Computed values

When a (110)-cut slab of CdO (cadmium oxide) (about 9 Å thick, with nickel in place of the outermost cadmium) is calculated with WC, the net magnetic moment is 0.2 μB/atom.
We ran r2SCAN+rVV10 on the (100) face of Fe-Pt-Pd compound Fe2PtPd (I4/mmm) (3.8 Å thick layer) and found that its net magnetic moment is 1.9 μB/atom.
When the (001) face of epsilon-iron monosilicide (8.8 Å thick layer) is calculated with SCAN, the net magnetic moment is 0.7 μB/atom.
When TaV2MoO6 (tantalum vanadium molybdenum oxide) (R3) is calculated with WC (remark: doubtful), the net magnetic moment is 0.3 μB/atom.
When the (111) face of face-centered cubic cobalt (6.1 Å thick layer) is calculated with PBE (remark: doubtful), the net magnetic moment is 1.7 μB/atom.
When MnNiTe2 (R-3m) is calculated with AM05 (remark: doubtful), the net magnetic moment is 0.8 μB/atom.
We ran PBEsol on a (111)-cut slab of Fe (iron) (about 7 Å thick, with ruthenium in place of the outermost iron) and found that its net magnetic moment is 1.9 μB/atom.
We ran HSE06@PBE on Sr2LaRuO6 (strontium lanthanum ruthenium oxide) (R-3) and found that its net magnetic moment is 0.3 μB/atom.
When a (0001) film of FeCo2 (about 12 Å thick ({111} on the underlying cubic axes)) is calculated with PBE, the net magnetic moment is 1.9 μB/atom.
When the (110) surface of CoAg (P4/nmm) (5.8 Å film) is calculated with PBEsol, the net magnetic moment is 0.9 μB/atom.
When the Hf-Zr-Mn compound HfZr3Mn8 (P3m1) is calculated with PBE, the net magnetic moment is 0.4 μB/atom.
We ran vdW-DF2 on a (0001) film of Ni (about 10 Å thick, with Au for the outermost Ni) and found that its net magnetic moment is 0.3 μB/atom.
When the (10-10) face of Rh-Co compound RhCo2 (P-3m1) (6.7 Å thick layer) is calculated with PBEsol, the net magnetic moment is 1.3 μB/atom.
When the (100) face of KCoMnAs2 (potassium cobalt manganese arsenide) (I-4m2) (3.8 Å thick layer) is calculated with PBEsol, the net magnetic moment is 0.9 μB/atom.
When the (001) face of wolframite-type manganese molybdate (5.0 Å thick layer) is calculated with LDA+U (remark: not the ground state), the net magnetic moment is 0.8 μB/atom.
We ran r2SCAN on cubic cobalt diselenide (Pa-3) and found that its net magnetic moment is 0.3 μB/atom.
We ran BLYP on the (001) surface of B20 MnSi (P213) (8.9 Å film) and found that its net magnetic moment is 0.8 μB/atom.
When the (100) face of LaCoSi (lanthanum cobalt silicide) (P4/nmm) (6.1 Å thick layer) is calculated with PBE, the net magnetic moment is 0.0 μB/atom.
When a (100)-cut slab of WRuO4 (tungsten ruthenium oxide) (t_film ≈ 10 Å, surface ∥ parent {110}_tet, S replacing the outermost O) is calculated with HSE06, the net magnetic moment is 0.2 μB/atom.
We ran PBE on VCr3Te6 (vanadium chromium telluride) (R-3) and found that its net magnetic moment is 1.1 μB/atom.
We ran PBEsol on Mn4CoNiCu2Sb4 (I-42m) and found that its net magnetic moment is 1.4 μB/atom.
We ran revPBE on Co3NiB2 (cobalt nickel boride) (Fmm2) and found that its net magnetic moment is 0.4 μB/atom.
We ran PBE on the (001) face of β-iron monoboride (4.0 Å thick layer) and found that its net magnetic moment is 1.0 μB/atom.
When the (001) face of FeB-type manganese monoboride (6.2 Å thick layer) is calculated with PBE, the net magnetic moment is 0.8 μB/atom.